Task: estimate the WC result for GeSeO [P31].
Answer: theoretical energy band gap 1.39 eV

Task: estimate the PET-OMat-S (machine-learned potential) result for Mo$_{2}$AlN [#194].
Answer: V/N 12.9 Å³/atom

Q: What does DFT (LDA) give for MnPdSeS$_{3}$ [#8] (-0.8% axial strain in the [010] direction)?
A: The magnetization M is 0.45 μB per atom.

Q: What does hybrid DFT (HSE06) give for Rb$_{2}$MgBr$_{2}$Cl$_{2}$ [#139]?
A: The ΔE$_{f}$ is -1.98 eV/atom.